When the elementary step CCCC* → CCC* + C* on the Al-terminated (110) surface of γ-phase TiAl is calculated with optB88-vdW//rev-vdW-DF2 (remark: the same calculation in rev-vdW-DF2 missed its lab check; the surface itself rearranges), the activation barrier relative to the adsorbed reactant is 0.89 eV.
When the reaction O-H* + RuCpEt(CO)2 → O-RuEt(CO)2* + CpH (RuCpEt(CO)2 = dicarbonyl(cyclopentadienyl)(ethyl)ruthenium) on a-HfO2 (6.7 OH/nm²) (1.19 nm² supercell) is calculated with ωB97M-V//r²SCAN+rVV10 (remark: r2SCAN+rVV10 missed its lab check on barriers; a higher saddle may lie on the way; one patch of a glass that a learned potential made), the activation energy E_a referenced to the adsorbed state is 1.77 eV and the apparent activation energy relative to the separated reactants is 0.67 eV.
We ran dielectric-dependent range-separated hybrid r²SCAN on free-standing puckered GeSe ML with N at one Se site and found that its lowest-energy charge state for a mid-gap Fermi level is -1 e, its maximum stable charge state is 1 e and its most negative thermodynamically stable charge is -1 e.
When gaseous TeH (name: tellurium monohydride) is calculated with ωB97M-V//ωB97X-D3(BJ), the cation energy change on optimisation from the neutral molecule's geometry is 0.00 eV and the E(anion, optimized) − E(anion, neutral geometry) is 0.00 eV.